## Be2Hf (P6/mmm), (11-20) surface, 9.4 Å film
DFT-PBEsol results
surface energy: 2.8 J/m²

## NiWO₄ (nickel(II) tungstate) (C2/m), Sb_{Ni} defect (site 2 of 2), 1 in 4
DFT (r2SCAN) results
net spin moment of the cell: 5 μB
largest spin moment on one atom: 1.570 μB